First-principles data

At the B3PW91 level, CsNaCd2P2 (#99) shows a computed band gap of 1.29 eV.

At the DFT-LDA level, IrSeBr (#59) (at 2 GPa) shows a computed band gap of 0.00 eV.

According to rVV10, Sr8Ir4CoPt3 (R3m) (remark: doubtful: it includes the strain energy of another functional's geometry) has a formation enthalpy of -0.38 eV atom⁻¹.

According to GAM, Ag2AlGaO4 (#166) has a computed lowest direct band-gap energy E_dir of 1.923 eV.

According to r2SCAN+SOC, CoPtPd2Si5 (#156) (+1.5% uniaxial strain along [0001]) has an average volume per atom of 15.3 A^3/atom.

At the HSE06 hybrid DFT level, Rb2Na2Au2SbP (#6) shows a threshold energy for strong absorption (10 per micrometer) of 1.837 eV, a reflectivity at 589 nm of 34.28 %, a refractive index n (λ = 589 nm) of 3.641, a 589 nm extinction coefficient of 0.788, a refractive index n (λ = 193 nm) of 1.095 and a 193 nm extinction coefficient of 1.546.

According to BEEF-vdW, RuSiO4 (#65) has a computed band gap of 0.00 eV.

At the OFR2 level, BeMg3S2Se2 (#160) shows a computed lowest direct band-gap energy E_dir of 2.722 eV.

According to DFT (PBEsol), Rb2CoF4 (#139) (no spin) has an average volume per atom of 15.7 A^3/atom.

According to PBEsol+DMFT, TaVSi6C8 (#6) (+1.5% uniaxial strain along [100]) has a largest paramagnetic-state d-shell local moment at long times of 0.397 Bohr magnetons, a maximum short-time (τ = 0) d-shell moment of 1.734 Bohr magnetons and a quasiparticle mass enhancement of 1.196.

According to DFT (PBEsol), wolframite-type GaNbO4 has a bulk modulus B0 of 204 GPa.

At the rev-vdW-DF2 level, SnTe2 (P63mc) shows an average volume per atom of 31.4 A^3/atom.

According to r2SCAN meta-GGA, MgCd2HgTe4 (P3m1) has an average volume per atom of 35.0 A^3/atom.

According to PET-OMat-S (machine-learned potential), Mn7Ga2O6 (#12) has an average volume per atom of 14.9 A^3/atom.

At the rVV10 level, CSe2 (#60) (at 2 GPa) shows an enthalpy with the P42/mnm phase taken as zero of -20.49 meV per atom.

At the DFT (PBEsol) level, NbCo4Al3 (#139) (-2% biaxial strain in the (001) plane) shows an average volume per atom of 12.0 A^3/atom.

At the AM05 level, SrPtCd6 (#123) (on the lattice of SrPtIn6) shows an average DOS within approximately ±0.2 eV of the Fermi level of 0.529 states/eV per atom.

At the vdW-DF2 level, CdGeZn2O4 (P2/m) shows a 50th-percentile optical transition energy of 5.065 eV.

According to r2SCAN meta-GGA, Pd2AuTl (P42/mmc) (at 2 GPa) has a change in cell volume of -1.405 %.

At the EAM (force field) level, Co4Ag3Al (Cm) (remark: without LO-TO splitting) shows a highest-frequency Γ mode without LO–TO splitting of 314 1/cm.

At the r2SCAN+rVV10 level, Hf2TiSe3Te3 (#156) shows a formation enthalpy of -1.21 eV atom⁻¹.

At the r2SCAN meta-GGA level, CoPt4Ni2Cu (#99) shows an average volume per atom of 13.3 A^3/atom.

According to PBE0@PBE, Rb2Sn2O3 (#166) has a computed lowest direct band-gap energy E_dir of 2.341 eV.

According to DFT (PBEsol), AgAu4InSn2 (#25) has a formation enthalpy of -0.05 eV atom⁻¹.